Simulation summary

an extra Ca atom in borosilicate glass with four B to 15 Si, Fermi level at mid-gap by r2SCAN+rVV10 on r2SCAN geometries (remark: not checked against measurements; the glass is a bond-switching model) => energetically favoured charge state 2 e
P out-diffusion at the Rh(100) surface, P coverage 1.7 nm⁻², outward, lowest-energy site at 2.15–4.3 Å depth → lowest-energy surface site by BEEF-vdW + harmonic transition-state theory on rescaled rev-vdW-DF2 geometries and vibrations (remark: not checked against measurements; a host atom moved far off its site; the saddle leads to a state with a displaced host atom) => log₁₀(k/s⁻¹) at 200 °C 8.1, log₁₀(k/s⁻¹) at 300 °C 8.9, log₁₀(k/s⁻¹) at 400 °C 9.5
CoSi (P213), B20 structure, in tension along [111], other stresses relaxed by RPBE => true stress in tension at 30% strain 26.9 GPa
wurtzite aluminum nitride (P6_3mc), V(Al)-C(N) associate, μ_tot(q = -2) = 0 μB, μ_tot(q = -3) = 1 μB, q = -2 in a metastable atomic configuration by DD-r2SCAN (remark: a lower electronic state was found; the pair isn't bound at some charges; such values missed their lab check) => photon energy of vertical emission on electron capture at charge -2, if radiative 2.49 eV, vertical optical ionization energy, electron to the conduction band, initial charge state -3 3.85 eV, vertical photoluminescence energy for hole capture at charge -3 2.80 eV, vertical excitation energy from the VBM to the defect level, initial charge state -2 4.16 eV